DFT results

[GW (G₀W₀@PBE)] PdIn in Pm-3m, (111) biaxial strain, ε = +3%: mean density of states in a window of roughly ±0.2 eV centred on EF = 0.381 states/eV per atom
[r²SCAN+D3(BJ)] CuSnO2 in C2/m, (010) biaxial strain, ε = -3%: largest single-site spin moment (m_max) = 0.616 Bohr magnetons, total energy per atom referenced to zero strain = 11.28 meV per atom, direction-averaged in-plane stress σip (positive for tension) = -3.839 GPa
[DFT-HSE06] La4GeAsTe2 in P2/m, (010) biaxial strain, ε = -0.5%: cell volume per atom = 31.8 Å³/atom
[DFT-r2SCAN] CrCu4 in I4/m: mean density of states in a window of roughly ±0.2 eV centred on EF = 0.422 states/eV per atom, spin polarisation in the vicinity of the Fermi level = 19.99 %, largest single-site spin moment (m_max) = 3.527 Bohr magnetons
[DFT-PBEsol] BaIrRhO6 in P312, at 4 gigapascals (remark: doubtful: the average over energy may be far from the value at the Fermi level itself, and can even change the other way): mean density of states in a window of roughly ±0.2 eV centred on EF = 0.640 states/eV per atom
[PBEsol+D3] CS2 in Cmce: conduction-band effective mass = 1.49 m₀
[DFT-r2SCAN] HfCrAl6 in P4/mmm: net magnetization = 0.31 Bohr magnetons per atom
[DFT-PBEsol] FeCoPtAu5 in Pmm2: ΔEf = 0.13 eV/atom
[DFT-PBEsol] Mn2IrIn in F-43m, using the Mn2CoIn cell parameters: average nearest-neighbor distance = 2.582 angstrom, average nearest-neighbor distance at the 8-coordinate Ir site = 2.582 angstrom
[MS-PBEl] KSmSe2 in R-3m: mean density of states in a window of roughly ±0.2 eV centred on EF = 1.094 states/eV per atom, mean Fermi velocity ⟨vF⟩ = 0.695 10⁵ m/s, spin polarisation in the vicinity of the Fermi level = 100 %, largest single-site spin moment (m_max) = 5.142 Bohr magnetons
[r²SCAN+SOC] HfIr in Pm-3m, using the TiIr cell parameters: mean density of states in a window of roughly ±0.2 eV centred on EF = 0.775 states/eV per atom
[PET-OMat-S (machine-learned potential)] Sr2Mn2CP2 in C2/m: lowest zone-center optical phonon frequency (negative if imaginary) = 102.3 1/cm